Compound; Space group; System; Method; Remark; Result
rutile GeO₂; #136; iridium substitutional on germanium (IrGe), most favourable atomic arrangement for each defect charge; r2SCAN; not checked against measurements; "transition level ε(+/0) measured from the VBM 0.85 eV; dε(+1/0)/dP, referenced to the VBM 1 meV/GPa; ∂(E_CBM − ε(+1/0))/∂P 50 meV/GPa"
beta-Ga₂O₃; -; indium-oxygen pair (In_Ga–Oᵢ), most favourable atomic arrangement for each defect charge; r2SCAN; "the pair may not be bound; not checked against measurements"; "transition level ε(+/0) measured from the VBM 0.60 eV; dε(+1/0)/dP, referenced to the VBM -3 meV/GPa; ∂(E_CBM − ε(+1/0))/∂P 48 meV/GPa"
α-Al2O3; R-3c; C on Al's site next to Mg on Al's site, in its lowest form at each charge; HSE06; "its two charges lie on unlike sites or axes; not checked against measurements"; "transition level ε(+/0) measured from the VBM 0.99 eV; dε(+1/0)/dP, referenced to the VBM -9 meV/GPa; ∂(E_CBM − ε(+1/0))/∂P 60 meV/GPa"
3R-MoS₂; -; lead substitutional on molybdenum (PbMo); HSE06; spin-orbit coupling matters here, and is left out; "transition level ε(0/-) measured from the VBM 0.27 eV; transition level ε(0/-) measured down from the CBM 1.02 eV; transition level ε(-/2-) measured from the VBM 0.72 eV; transition level ε(-/2-) measured down from the CBM 0.57 eV"
monoclinic Al₇BN₈; #8; silicon in an interstitial position (Siᵢ), ordered phase of the alloy; G0W0@r2SCAN + r2SCAN relaxation energies; "a lower state may be missing; the host's gap may be too narrow; not converged with the cell's size; not checked against measurements"; "transition level ε(2+/+) measured from the VBM 3.58 eV; transition level ε(-/2-) measured from the VBM 4.78 eV"
wurtzite GaN; P63mc; O on N's site next to S on N's site, net spin 1 μB at charge +1 and 0 μB at charge 0; DD-r2SCAN; "one charge is never the lowest (negative U); the pair isn't bound at some charges"; "transition level ε(+/0) measured from the VBM 3.17 eV; transition level ε(+/0) measured down from the CBM 0.52 eV"
cubic BAs; -; silver substitutional on boron (AgB); G0W0@r2SCAN + r2SCAN relaxation energies; "less sure for a partly filled d or f shell; not converged with the cell's size; not checked against measurements"; transition level ε(0/-) measured from the VBM 0.97 eV
GaAl3P4; P-43m; H on P's site, an ordered alloy; G0W0@r2SCAN + r2SCAN relaxation energies; "not converged with the cell's size; not checked against measurements"; transition level ε(2+/0) measured from the VBM 1.17 eV